Simulation summary

With r2SCAN molecular dynamics, we obtain for the recoil ejection of OH from the surface of rearranged form of amorphous HfO2 with F, then modified (added HF: 3.3 per nm²) (kick along the outward normal to the group OH as a whole, which has 3 O-Hf bonds to the surface and whose O lies 3.07 Å below the highest atom, 1.19 nm² cell at 0 K, one trajectory after a recoil of 8.114 eV) (remark: a learned potential made the glass) a displacement of the most displaced slab atom as the departing OH clears the surface of 0.21 Å. With DFT-r2SCAN, we obtain for the F_{i}–H_{i} complex in fluorite calcium difluoride (charge 0, C3v symmetry, local vibrational mode: the 3rd highest of 4) a H→D isotope shift of the defect's harmonic vibrational frequency of -5.8 1/cm and a harmonic frequency ratio r = ω(H)/ω(D) for deuterium substitution of the defect's hydrogen of 1.011.